Ca3Fe2O5Br2 (I4/mmm, #139) / OFR2 / density of states within about 0.4 eV of the Fermi level 0.313 states/eV per atom / spin polarisation near the Fermi level -27.11 % / largest spin moment on one atom 3.333 μB
Ni4AgSe8 (F-43m, #216), uniaxial [111] strain of +2.4% / HISS / density of states within about 0.4 eV of the Fermi level 0.386 states/eV per atom / energy relative to the unstrained cell 2.807 meV/atom / uniaxial stress, positive in tension 1.932 GPa
TiTa2 (P6_3/mmc, #194) / r²SCAN+rVV10 / density of states within about 0.4 eV of the Fermi level 1.581 states/eV per atom
NiPtCu12 (P-1, #2) / LDA / density of states within about 0.4 eV of the Fermi level 0.427 states/eV per atom
Ba2TiRuO6 (I4/mmm, #139) / PBEsol / density of states within about 0.4 eV of the Fermi level 0.308 states/eV per atom / spin polarisation near the Fermi level -44.54 % / largest spin moment on one atom 1.140 μB
MnFeCu2Te4 (P-42m, #111) / BEEF-vdW / density of states within about 0.4 eV of the Fermi level 0.590 states/eV per atom / largest spin moment on one atom 3.504 μB
Cu3InSb2 (Cmcm) / MS-B86bl / density of states within about 0.4 eV of the Fermi level 0.367 states/eV per atom
HfZr2Pd4As4 (Pm, #6), uniaxial [001] strain of +2.25% / mBEEF (remark: doubtful: the average over energy may be far from the value at the Fermi level itself, and can even change the other way) / density of states within about 0.4 eV of the Fermi level 0.213 states/eV per atom
Pt2NiAl3 (Fmmm, #69) / LAK / density of states within about 0.4 eV of the Fermi level 0.573 states/eV per atom / energy relative to the P-4m2 order 28.69 meV/atom
PtSi (Pnma), on the lattice of PuSi / HSE06 / density of states within about 0.4 eV of the Fermi level 0.389 states/eV per atom
Sr2Cu2O5 (Pbam, #55), uniaxial [001] strain of -3% / r²SCAN / density of states within about 0.4 eV of the Fermi level 0.332 states/eV per atom / uniaxial stress, positive in tension -5.497 GPa
Ga2Sn4BiAs (Aem2, #39) / HSE06 / density of states within about 0.4 eV of the Fermi level 0.077 states/eV per atom
Ni2BiSbO8 (Immm, #71), in the unit cell of Fe2BiSbO8 / r²SCAN / density of states within about 0.4 eV of the Fermi level 0.324 states/eV per atom / largest spin moment on one atom 0.807 μB
Hf10Si6C (P-31m) / SG4 / density of states within about 0.4 eV of the Fermi level 0.507 states/eV per atom
Y2Fe3Al (R-3m, #166) / r²SCAN / density of states within about 0.4 eV of the Fermi level 0.743 states/eV per atom / largest spin moment on one atom 2.522 μB
CeNiAlSi3 (Cmcm) / HSE06 (remark: doubtful: it relaxed to a cell whose proportions differ from the given one's by over 8%) / density of states within about 0.4 eV of the Fermi level 0.375 states/eV per atom
Co7Al2 (P-3m1, #164), without spin polarization / r²SCAN / density of states within about 0.4 eV of the Fermi level 2.019 states/eV per atom
Fe2OTeCl2 (Pmmn, #59), 1 GPa / r²SCAN / density of states within about 0.4 eV of the Fermi level 0.424 states/eV per atom / spin polarisation near the Fermi level -10.76 % / largest spin moment on one atom 3.544 μB
Fe3CoPd2Ni6 (P4mm) / TM / density of states within about 0.4 eV of the Fermi level 0.762 states/eV per atom / spin polarisation near the Fermi level -56.36 % / largest spin moment on one atom 3.024 μB
Ge2BiO3 (C2/m) / TPSS / density of states within about 0.4 eV of the Fermi level 0.193 states/eV per atom
Ti3NbMn4 (C2/m, #12) / r²SCAN+rVV10 / density of states within about 0.4 eV of the Fermi level 1.060 states/eV per atom / energy relative to the Fmmm order 1.592 meV/atom
Sc2CrPt9 (P4/mmm, #123) / PBEsol / density of states within about 0.4 eV of the Fermi level 0.796 states/eV per atom / spin polarisation near the Fermi level 34.60 % / largest spin moment on one atom 2.565 μB
Ti2Ta2S5Se3 (P3m1, #156), 3 GPa / SG4 / density of states within about 0.4 eV of the Fermi level 0.392 states/eV per atom
PdNi6Sn4 (P3m1, #156) / AM05 / density of states within about 0.4 eV of the Fermi level 0.602 states/eV per atom
USb2 (P4/nmm), +1% uniaxial strain along [110] / PBEsol / density of states within about 0.4 eV of the Fermi level 2.171 states/eV per atom / largest spin moment on one atom 1.780 μB / energy relative to the unstrained cell 1.292 meV/atom / uniaxial stress, positive in tension 1.636 GPa; vs observed: unstrained USb2 (ZrSiS type, P4/nmm): ordered moment = 1.9 μB (for U)
La6Sn3O2 (I4/mmm, #139), ε_biax = +2.4% in the (001) plane / BEEF-vdW / density of states within about 0.4 eV of the Fermi level 0.659 states/eV per atom / energy relative to the unstrained cell 10.93 meV/atom / mean in-plane stress, positive in tension 2.368 GPa
La3YAu4Pb4 (C2/m, #12), in the unit cell of La3YAu4Ge4 / r²SCAN+SOC / density of states within about 0.4 eV of the Fermi level 0.459 states/eV per atom
HfZrTi6Mn4 (I4/mmm, #139), 15 GPa / HSE06 (remark: doubtful: the average over energy may be far from the value at the Fermi level itself, and can even change the other way) / density of states within about 0.4 eV of the Fermi level 0.589 states/eV per atom
Ni9InSn2 (P4/mmm, #123) / MVS / density of states within about 0.4 eV of the Fermi level 0.832 states/eV per atom / spin polarisation near the Fermi level -34.18 % / largest spin moment on one atom 0.354 μB
NiIn5 (Pmma, #51) / WC / density of states within about 0.4 eV of the Fermi level 0.417 states/eV per atom
CrCu3 (I4/mmm) / r²SCAN / density of states within about 0.4 eV of the Fermi level 0.272 states/eV per atom / shear modulus (Hill average) 57.98 GPa / Young's modulus (Hill average) 152.8 GPa / highest zone-centre vibration of the computed cell 267.6 cm⁻¹ / largest spin moment on one atom 3.482 μB / orbital moment of the most magnetic element -0.016 μB
Fe5Co3B8 (Cm, #8) / WC (remark: doubtful: the average over energy may be far from the value at the Fermi level itself, and can even change the other way) / density of states within about 0.4 eV of the Fermi level 0.688 states/eV per atom